First-principles data

HSE06 hybrid DFT gives hexagonal AlCuDy (space group P-62m, No. 189) a calculated band gap of 0.00 eV.
MACE-MPA-0 (machine-learned potential) gives Ti4MoC4 (space group I4/m) (remark: without LO-TO splitting) a highest optical phonon frequency at Γ of 688 cm^-1.
DFT (PBEsol) gives a (0 1 0)-oriented surface of monoclinic Sc6AsS5 (space group C2/m, No. 12) (5.5 Å thick film) a calculated band gap of 0.00 eV.
DFT (PBEsol) gives Li substituting for Zn (next to 4 Co and 8 Zn) in MnCoZn2 (space group P4mm) (1 in 16) (remark: doubtful: it relaxed to a cell whose proportions differ from the given one's by over 8%) a substitution energy of 0.01 eV.
DFT (PBEsol) predicts that a neutral O vacancy (site 1 of 3) in RbTaP2O8 (space group C2/m) (36-atom cell, from the pure elements) has an E_form of 4.77 eV.
r2SCAN+rVV10 predicts that hexagonal Co5Mo (space group P-62m, No. 189) (remark: doubtful) has a DOS within ~0.2 eV of E_F of 0.978 states/eV per atom, a DOS spin polarization near E_F of -37.44 % and a maximum spin magnetic moment on a single atom of 1.584 μ_B.
r2SCAN meta-GGA gives a (1 0 0)-oriented surface of tetragonal Be2SrPAs (space group I4mm, No. 107) (7.4 Å thick film) a mean nearest-neighbour distance of 2.351 Å and a smallest interatomic separation of 2.119 Å.
r2SCAN meta-GGA predicts that CePtBi (space group F-43m) has a DOS within ~0.4 eV of E_F of 0.442 states/eV per atom, a DOS spin polarization near E_F of 88.40 % and a maximum spin magnetic moment on a single atom of 0.935 μ_B.
DFT-LDA gives a neutral Cs vacancy in Cs2HgClBr3 (space group Immm) (35-atom cell) a calculated largest eigenvalue gap in the neighborhood of the Fermi level of 1.165 eV and a calculated HOMO-LUMO gap of 0.000 eV.
DFT-LDA gives a (0 1 0)-oriented surface of monoclinic AlGaInP3 (space group Cc, No. 9) (11.9 Å thick film) an ionization potential of 5.49 eV.
DFT (PBEsol) predicts that Ru substituting for In in PdIn (space group Pm-3m) (1 in 16) has a substitution energy of 2.15 eV.
DFT-LDA gives Hf3CoPt2Ge3 (space group Amm2) a DOS within ~0.4 eV of E_F of 0.582 states/eV per atom.